First-principles data

We ran r2SCAN on K2CuBr3 (potassium copper bromide) (Pnma, No. 62) and found that its lattice parameter along the a axis is 12.63 Å, its unit cell dimension b is 4.310 Å and its lattice constant c is 13.21 Å.
We ran r2SCAN+rVV10+SOC on a Ta atom occupying a Sn lattice site in fluorite-type PtSn2 (Fm-3m, No. 225) (1 of 16 replaced) (remark: doubtful) and found that its substitutional energy is 0.26 eV.
When a neutral missing Pt atom in PtPd4Se8 (platinum palladium selenide) (R-3m, No. 166) (52 atoms/cell) is calculated with PBEsol+DMFT, the largest screened d-shell local moment in the paramagnetic phase is 0.060 μ_B and the maximum equal-time d-shell moment is 0.988 μ_B.
When the (100) surface of CaMg2Zn9 (C2/m) (8.5 Å film) is calculated with optB88-vdW (remark: doubtful: it includes the strain energy of another functional's geometry), the surface energy per unit area is 1.35 J m⁻².
When a Pb atom occupying a Ti lattice site in HfTi2N (hafnium titanium nitride) (Cmmm, No. 65) (1 of 18 replaced) is calculated with WC (remark: doubtful: it includes the strain energy of another functional's geometry), the substitutional energy is 3.33 eV.
We ran HSE06 on a Hf atom occupying a Zr lattice site in ZrPd3Ge2 (zirconium palladium germanide) (Pmc2_1, No. 26) (1 of 4 replaced) and found that its density of states N(E) averaged over approximately E_F ± 0.4 eV is 0.391 states/eV per atom.
We ran PBEsol on FeIrO4 (I41md) and found that its lattice parameter along the a axis is 6.189 Å and its lattice constant c is 5.998 Å.
We ran PBEsol on neutral Ir on the Ca site (8-fold site) in Ca2Ir2GaSi (calcium iridium gallium silicide) (P4mm, No. 99) (supercell size: 24 atoms, reference: pure elements) and found that its E_f is 2.67 eV.
We ran HSE06 on the (010) surface plane of double perovskite La2ZnRhO6 (8.5 Å slab) and found that its maximum spin magnetic moment on a single atom is 0.595 μ_B.
We ran r2SCAN on the (100) surface plane of Rh-Cu-In compound RhCu2In (I-4m2, No. 119) (3.9 Å slab) and found that its WF is 4.35 eV.
When Nb substituting for Sn in FeZnSnO4 (Imma) (1 in 4) is calculated with HSE06, the density of states N(E) averaged over approximately E_F ± 0.4 eV is 0.006 states/eV per atom, the total magnetization of the cell is 15 μ_B and the maximum spin magnetic moment on a single atom is 3.594 μ_B.
We ran r2SCAN+rVV10 on a Pt atom occupying an Al lattice site in AgAlS2 (silver aluminum sulfide) (P3m1, No. 156) (1 of 9 replaced) and found that its substitutional energy is 2.91 eV.
When a neutral O vacancy (4-fold site) in CuTi2O5 (C2/c) (32-atom cell) is calculated with HISS (remark: doubtful: a hybrid seldom loses a moment, so this one has probably kept a false state from its start), the calculated widest band gap in the vicinity of the Fermi level is 0.707 eV, the calculated gap between the highest occupied and lowest unoccupied levels is 0.707 eV, the total magnetization of the cell is 0.000 μ_B and the maximum spin magnetic moment on a single atom is 0.804 μ_B.
We ran HISS on a Zn atom occupying an Al lattice site (next to 6 Al, 5 Pt and 2 Rh) in Rh-Pt-Al compound RhPt3Al4 (R3, No. 146) (1 of 16 replaced) and found that its density of states N(E) averaged over approximately E_F ± 0.4 eV is 0.356 states/eV per atom.
We ran r2SCAN on the (110) surface plane of Zr-Co-Cu compound Zr3Co2Cu (P4/mmm, No. 123) (9.0 Å slab) and found that its average nearest-neighbor distance is 2.563 Å, its z_max − z_min of the slab's atomic positions is 6.990 Å and its min. internuclear distance is 2.499 Å.
We ran SOGGA on a N atom occupying a S lattice site (6-fold site) in CsUCuS3 (cesium uranium copper sulfide) (Cmcm, No. 63) (1 of 18 replaced) and found that its substitutional energy is 0.65 eV.
When the Ta-Ti-W-Co compound Ta3Ti3WCo5 (Imm2, No. 44) is calculated with EAM (force field), the bulk modulus is 153 GPa.
When a neutral missing P atom in SbP (antimony phosphide) (R3m, No. 160) (32-atom host supercell, Sb-rich regime) is calculated with LDA (remark: doubtful: it includes the strain energy of another functional's geometry), the E_f is 1.63 eV.
We ran optB88-vdW on the (10-10) surface plane of Ta2NbC3 (tantalum niobium carbide) (P-3m1, No. 164) (8.2 Å slab) and found that its WF is 4.13 eV.
We ran r2SCAN on the Mn-Al-Zn compound Mn2AlZn (P4/mmm, No. 123) and found that its atomic volume is 13.6 Å^3/atom.
When Ti2C (Pnma) is calculated with HSE06 (remark: doubtful: it includes the strain energy of another functional's geometry), the formation energy from the elements is -0.77 eV atom⁻¹.
We ran HSE06 on a (100) film of SrAl2Te4 (strontium aluminum telluride) (thickness t ≈ 12 Å (ordered-cell indices)) and found that its electron affinity is 3.50 eV.
When Sb substituting for Se (next to 3 Cd and 1 Hg) in Cd4Hg3S5Se2 (Cm) (1 in 6) is calculated with HSE06, the substitutional energy is 2.45 eV.
When the (100) surface plane of HfNiGe2 (hafnium nickel germanide) (P4/nmm, No. 129) (3.8 Å slab) is calculated with PBEsol, the WF is 4.60 eV.
We ran LDA on β-MoGe2 (I4/mmm) and found that its density of states N(E) averaged over approximately E_F ± 0.4 eV is 0.268 states/eV per atom.
We ran r2SCAN+SOC on the Ba-Ca-Ag-Zn compound BaCaAg2Zn2 (P-3m1, No. 164) and found that its atomic volume is 25.5 Å^3/atom.
When the (010) surface plane of Ba-Zn-Al compound Ba2ZnAl2 (Immm, No. 71) (6.8 Å slab) is calculated with vdW-DF, the WF is 1.99 eV.
When a neutral P vacancy (6-fold site) in ZrFe6P4 (P-6m2) (33-atom cell, from the pure elements) is calculated with SevenNet-0 (machine-learned potential), the E_f is 2.66 eV.
We ran PBEsol on GaAl4P2As3 (R3m) and found that its calculated energy band gap is 1.13 eV.
When the (0001) surface plane of Ba3AlN3 (barium aluminum nitride) (P6_3/m, No. 176) (11.1 Å slab) is calculated with HSE06, the calculated smallest direct gap is 1.477 eV.
We ran HSE06 on a neutral missing Se atom in Zn4S2SeTe (P-4m2, No. 115) (supercell size: 32 atoms, reference: pure elements) and found that its E_f is 3.90 eV.
When the Ba-In-Ga compound Ba5InGa2 (I4/mcm, No. 140) is calculated with PBEsol (remark: doubtful: it relaxed to a cell whose proportions differ from the given one's by over 8%), the density of states N(E) averaged over approximately E_F ± 0.4 eV is 1.194 states/eV per atom.